compound & symmetry & system & method & remark & ²⁹Si Fermi contact term [MHz] & A_dip(²⁹Si) (A∥ = A_iso + 2A_dip) [MHz] \\
\hline
diamond cubic Si & Fd-3m & vacancy of Si next to interstitial O, charge -1, spin 1/2, about C2v symmetry, nucleus: Si with 3 Si at 2.33 to 2.38 Å, with the most spin, mean of 2 alike & PBEsol on HSE06 geometries & the isotropic part lacks core polarization & -293 & -18.6 \\